Computed values

In5SnSbAs2Te (P1); PBEsol+D3 (remark: doubtful: it includes the strain energy of another functional's geometry); enthalpy of mixing ΔH_mix from the P1 end members In5SnSb3Te and In5SnAs3Te 2.423 meV atom⁻¹